When a two-dimensional crystal of InNbO3 (indium niobium oxide) (R-3) (number of layers: 2) is calculated with rVV10, the valence band maximum below the vacuum level is 4.54 eV. When intermetallic HfTi2Rh4In (C2/m) is calculated with HISS, the calculated electronic band gap is 0.00 eV. We ran PBEsol on the V_La^{×} defect in intermetallic LaRhSn3 (I4mm) (supercell of 25 atoms) and found that its mean density of states in a window of roughly ±0.4 eV centred on E_F is 0.399 states/eV per atom. We ran EAM (force field) on the (110) surface of Ta3WMo2 (P4/mmm) (9.0 Å film) and found that its surface energy σ is 2.17 J/m2.